Relaxed structures from a DFT study of the aqueous oxidation of the Si-H bond of SiH2(GeH3)-H (a cluster model of SiGe) by peracetic acid with HF; 3 further explicit waters, its parts already together

They can include metastable forms and fragments. Learned potentials proposed many of the starting structures.

The reactants' complex (2 C, 1 F, 1 Ge, 17 H, 6 O and 1 Si atoms, singlet), relaxed in B3LYP-D4 in a continuum of water:
28
pbc="F F F"
Ge 2.285 -0.326 -2.089
Si 1.092 -2.385 -1.884
H 1.43 -3.259 -3.039
O -0.104 1.802 0.839
O 0.849 1.051 1.587
C 0.684 -0.29 1.501
C 1.806 -1 2.19
O -0.243 -0.821 0.925
F -3.99 0.937 0.671
O -0.891 1.804 -1.911
O -2.355 -0.123 -0.703
O -2.19 2.029 2.385
H 2.198 0.533 -0.816
H 1.716 0.503 -3.262
H 3.775 -0.6 -2.382
H 1.472 -3.096 -0.637
H -0.373 -2.156 -1.888
H -0.897 1.885 1.473
H 1.397 -1.847 2.757
H 2.377 -0.331 2.846
H 2.473 -1.396 1.408
H -3.281 0.47 0.046
H -0.269 1.488 -2.585
H -0.369 1.849 -1.086
H -1.924 0.56 -1.282
H -1.627 -0.389 -0.095
H -2.92 1.636 1.854
H -2.123 1.471 3.177

The products' complex (2 C, 1 F, 1 Ge, 17 H, 6 O and 1 Si atoms, singlet), relaxed in B3LYP-D4 in a continuum of water:
28
pbc="F F F"
Ge 0.2 2.821 2.364
Si -1.095 2.512 0.382
H 0.727 0.37 -0.169
O -0.184 1.583 -0.658
O 1.407 -0.32 0.135
C 0.944 -1.095 1.107
C 1.973 -2.024 1.674
O -0.221 -1.041 1.491
F -0.992 1.13 -3.036
O -1.191 -1.187 -2.669
O 1.338 -1.896 -2.326
O -2.329 -1.259 -0.297
H -0.544 3.757 3.339
H 0.467 1.486 3.085
H 1.559 3.465 2.02
H -2.389 1.842 0.683
H -1.401 3.819 -0.257
H -0.501 1.448 -1.603
H 2.769 -1.429 2.15
H 1.521 -2.699 2.41
H 2.438 -2.6 0.86
H -1.103 -0.068 -2.884
H -1.639 -1.254 -1.765
H -0.252 -1.526 -2.547
H 1.485 -2.832 -2.118
H 1.569 -1.416 -1.508
H -2.937 -0.507 -0.216
H -1.615 -1.082 0.356

The products' complex (2 C, 1 F, 1 Ge, 17 H, 6 O and 1 Si atoms, singlet), relaxed in B3LYP-D4 in a continuum of water:
28
pbc="F F F"
Ge 2.721 -0.345 0.961
Si 0.828 0.751 1.941
H -1.567 1.517 0.423
O -2.479 1.238 0.149
O -2.205 -1.47 0.162
C -1.097 -2.009 0.127
C -0.733 -3.2 0.964
O -0.119 -1.591 -0.648
F -2.74 1.808 -2.155
O 0.085 1.788 0.866
O -0.414 0.296 -2.397
O 1.351 2.257 -1.473
H 4.04 0.267 1.481
H 2.724 -1.845 1.32
H 2.713 -0.214 -0.574
H -0.197 -0.234 2.367
H 1.246 1.517 3.145
H -2.648 1.591 -1.136
H 0.161 -2.962 1.561
H -1.563 -3.48 1.622
H -0.472 -4.042 0.305
H -1.265 0.777 -2.436
H 0.567 2.023 0.031
H -2.43 0.25 0.135
H -0.362 -0.817 -1.267
H 0.243 0.984 -2.147
H 2.288 2.002 -1.462
H 1.325 3.145 -1.863

An intermediate (2 C, 1 F, 1 Ge, 17 H, 6 O and 1 Si atoms, singlet), relaxed in B3LYP-D4 in a continuum of water:
28
pbc="F F F"
Ge -2.155 0.937 -3.823
Si -1.377 0.693 -1.478
H -0.251 1.662 -1.596
O -0.568 0.616 0.383
O -1.266 -0.298 1.246
C -0.586 -1.39 1.542
C -1.343 -2.316 2.439
O 0.554 -1.608 1.124
F 1.877 -3.646 1.704
O 0.932 2.223 1.812
O 3.06 1.689 0.666
O 2.38 -0.41 -0.556
H -2.586 2.379 -4.248
H -1.111 0.551 -4.923
H -3.4 0.073 -4.21
H -2.656 1.117 -0.85
H -1.138 -0.773 -1.555
H 1.62 -0.755 -0.029
H -2.339 -1.926 2.679
H -0.76 -2.459 3.362
H -1.429 -3.292 1.938
H 1.333 -2.862 1.496
H 0.634 3.139 1.695
H 0.285 1.649 1.296
H 3.309 2.388 0.036
H 2.157 1.993 1.169
H 2.809 0.834 0.115
H 2.016 -0.207 -1.433
